DFT results

Zn2HgCdTe4 (I-4) by PET-OMAD-S (machine-learned potential) => elastic stiffness coefficient c44 23.97 GPa, Poisson's ratio νH in the Hill approximation 0.326, polycrystalline P-wave velocity 3.234 km s⁻¹, S-wave velocity of the polycrystalline material 1.644 km s⁻¹, θD^el 174.6 K
La2CSe (P63/mmc) by r²SCAN+D3(BJ)-ATM+SOC => E_form -1.2 eV atom⁻¹
Sr2CsO6I (R3) by DFT (PBEsol) => static εr 10
TiSe2 (P21/m) by mTASK => electronic DOS in a window of about ±0.4 eV centered on the Fermi energy 0.192 states/eV per atom
CdHgSSe (P63mc) by LMBJ => orientationally averaged effective hole mass (harmonic average) 0.343 m0
CdZr2Mg2 (I4/mmm) by DFT (PBEsol) (remark: without LO-TO splitting) => highest phonon wavenumber at q = 0 (without LO–TO splitting) 257 cm-1
RhCu2Zn4 (I4/mmm), on the lattice of RhPt2Zn4 by DFT-LDA => electronic DOS in a window of about ±0.2 eV centered on the Fermi energy 0.314 states/eV per atom
Hg2Mg2Ca (I4/mmm), on the lattice of CaMg2Au2 by DFT (PBEsol) => lowest optical phonon frequency at Γ (imaginary shown as negative) 58.96 cm-1
Ga2AlZn3Y6 (Immm) by r²SCAN+D3(BJ)-ATM => volume per atom 22 Å3/atom
AgPt2Pd2La (Imm2) by HSE06 hybrid DFT => electronic DOS in a window of about ±0.4 eV centered on the Fermi energy 0.538 states/eV per atom
Cu3BS4 (I-42m) by HSE06 hybrid DFT => calculated electronic band gap 0.0 eV
KCsSeS (P3m1) by DFT (PBEsol) => E_form -0.9 eV atom⁻¹
ZnMgSe2 (R3m) by optPBE-vdW => B0 50 GPa
Cd2Lu (P6/mmm) by DFT (PBEsol) => E_form -0.3 eV atom⁻¹
TiNbNi2Zn2 (P-3m1), -2% uniaxial strain along [1-100] by optB88-vdW => electronic DOS in a window of about ±0.2 eV centered on the Fermi energy 0.458 states/eV per atom
B2AsN (P-4m2) by rev-vdW-DF2 (remark: without LO-TO splitting) => highest phonon wavenumber at q = 0 (without LO–TO splitting) 836 cm-1
Sr3Na3AsSb2 (P-62m), at 6 GPa by PET-OMat-S (machine-learned potential) => lowest optical phonon frequency at Γ (imaginary shown as negative) 95.81 cm-1
Al3GaP2As2 (Amm2), at 6 GPa by DFT (PBEsol) => volume per atom 20 Å3/atom
Zn4PbTe3Se2 (C2/m) by HSE06 hybrid DFT => E_form -0.4 eV atom⁻¹
Ba4B2O6BrCl (P3m1) by optB88-vdW (remark: doubtful: it includes the strain energy of another functional's geometry) => E_form -3.1 eV atom⁻¹
SnGe3 (P3m1), -3% uniaxial strain along [11-20] by HSEsol => calculated electronic band gap 0.0 eV
LaNa2CsCl6 (R3) by r2SCAN meta-GGA (remark: doubtful) => orientationally averaged effective hole mass (harmonic average) 3.025 m0
ZnRu2Zr (P4/mmm) by DFT (PBEsol) => θD^el 359.5 K
Nb2WTaP4 (Fmm2) by r²SCAN+SOC => volume per atom 16 Å3/atom